Calculated properties

Formula & Space group & System & Method & Remark & Surface energy [J/m²] \\
\hline
Ca2C2Te(111) slab & C2/m, monoclinic & - & r²SCAN & - & 0.3 \\
tetragonal Heusler Pt2MnGa(114) slab & - & - & r²SCAN & - & 1.6 \\
AgHg2GaTe4 & I-42m & (102) surface & r2SCAN+rVV10 & - & 0.3 \\
Sr2CdO2I2(10-2) slab & P21/c, monoclinic & - & r2SCAN+rVV10 & - & 0.5 \\
Ba10Ni5O17(100) slab & C2/m, monoclinic & - & r²SCAN & - & 0.4 \\
Fe5Co3Ni2(111) slab & P4/mmm, tetragonal & - & r²SCAN & - & 2.4 \\
Zr2Nb6Fe11(0001) slab & P-6m2, hexagonal & - & r²SCAN & - & 2.5 \\
Cr2Se2IBr & Pm & (101) surface & r2SCAN+rVV10 & may be polar & 0.5 \\
Zr6Ta2NbC2N7 & R3m & (01-12) surface & r²SCAN & - & 2.2 \\
BNO4(110) slab & Pbcm, orthorhombic & - & r2SCAN+rVV10 & - & 0.2 \\
HfFeP(210) slab & Pnma, orthorhombic & treated as non-magnetic & PBEsol & - & 2.4 \\
FeIr2Be(111) slab & Fm-3m, cubic & - & r²SCAN & - & 3.1 \\
BaCu3O4(111) slab & Cmmm, orthorhombic & - & r²SCAN & - & 0.7 \\
MgBe8C3N2 & I-4m2 & (001) surface & r²SCAN & - & 2.3 \\
Co3Si5(001) slab & P-4n2, tetragonal & - & r²SCAN & perhaps lowered by a distortion & 0.8 \\
Th2Fe9Si(20-21) slab & P3m1, trigonal & - & r²SCAN & - & 1.9 \\
Ca2SiO4 & P-3m1 & (10-10) surface & r²SCAN & perhaps lowered by a distortion & 1.2 \\
Mo3Cr & P4/nmm & (104) surface & r²SCAN & - & 2.8 \\
FeNiGe & Cmcm & (001) surface & r²SCAN & - & 1.3 \\
rubidium metaphosphate (RbPO3) & P1, triclinic & (100) surface plane & r²SCAN & - & 0.3 \\
CaNb3O8(110) slab & Cm, monoclinic & - & r²SCAN & - & 0.7 \\
BaSb2Te4(10-1) slab & P21/c, monoclinic & - & r²SCAN & - & 0.2 \\
VSCl & F-43m & (311) surface & r2SCAN+rVV10 & - & 0.6 \\
Ba4CoO4S(01-13) slab & P3m1, trigonal & - & r²SCAN & - & 0.5 \\